BEEF-vdW predicts that Zr2NaN3 in P63/mmc, #194 (compare: structure) has a BEEF-vdW formation energy of -1.326 eV/atom, a σ(ΔEf) over the BEEF-vdW ensemble of 0.224 eV/atom, a σ(ΔE) relative to the lower-energy polymorph reported in its trial of 2 meV/atom and a proportion of the ensemble in which it is energetically favoured over the lower-lying structure from its trial report of 0.00 %.

BEEF-vdW gives PtRe2W6C7 in P-6m2, #187 (compare: mixture) a BEEF-vdW formation energy of -0.074 eV/atom, a σ(ΔEf) over the BEEF-vdW ensemble of 0.139 eV/atom, a spread in the energy relative to the mixture of competing phases of 14 meV/atom and a fraction of ensemble samples in which its formation from the competing phases is energetically favourable of 0.00 %.

BEEF-vdW predicts that barium ferrate(VI) in Pnma, #62 (compare: mixture) has a BEEF-vdW formation energy of -1.828 eV/atom, a σ(ΔEf) over the BEEF-vdW ensemble of 0.228 eV/atom, a spread in the energy relative to the mixture of competing phases of 91 meV/atom and a fraction of ensemble samples in which its formation from the competing phases is energetically favourable of 94 %.

BEEF-vdW gives Tm3Ni6Ge2 in Im-3m (compare: mixture) a BEEF-vdW formation energy of -0.595 eV/atom, a σ(ΔEf) over the BEEF-vdW ensemble of 0.057 eV/atom, a spread in the energy relative to the mixture of competing phases of 29 meV/atom and a fraction of ensemble samples in which its formation from the competing phases is energetically favourable of 32 %.

BEEF-vdW predicts that ThB2O5 in P3121 (compare: mixture) has a BEEF-vdW formation energy of -2.945 eV/atom, a σ(ΔEf) over the BEEF-vdW ensemble of 0.272 eV/atom, a spread in the energy relative to the mixture of competing phases of 5 meV/atom and a fraction of ensemble samples in which its formation from the competing phases is energetically favourable of 100 %.

BEEF-vdW gives Zr3Y6N8F2 in R-3m, #166 (compare: mixture) a BEEF-vdW formation energy of -2.013 eV/atom, a σ(ΔEf) over the BEEF-vdW ensemble of 0.243 eV/atom, a spread in the energy relative to the mixture of competing phases of 9 meV/atom and a fraction of ensemble samples in which its formation from the competing phases is energetically favourable of 1 %.

BEEF-vdW gives K3Cu3Sb2 in R-3m (compare: mixture) a BEEF-vdW formation energy of -0.284 eV/atom, a σ(ΔEf) over the BEEF-vdW ensemble of 0.101 eV/atom, a spread in the energy relative to the mixture of competing phases of 55 meV/atom and a fraction of ensemble samples in which its formation from the competing phases is energetically favourable of 42 %.